Calculated properties

crystal  system  theory  remark  log10 of the uptake rate on nitrided Si over that on SiO2 at 150 °C  log10 of the uptake rate on nitrided Si over that on SiO2 at 250 °C  log10 of the uptake rate on nitrided Si over that on SiO2 at 350 °C
Si(100)-(2×1), with one NH2 and one H on each dimer, and every NH2 on the same side of the row versus amorphous SiO2 with 4.1 OH per nm²  initial uptake of Mo(CO)6 with no inhibitor, precursor at 10 Pa  transition-state theory on optB88-vdW//r2SCAN+rVV10 (no better than guessing on published processes)  r2SCAN+rVV10 missed its lab check on sticking probabilities; first steps on ideal surfaces, not a film's selectivity; one patch of a glass that a learned potential made; the slab has a lower form; this approach missed its lab check on selectivity  -6.4  -5.1  -4.2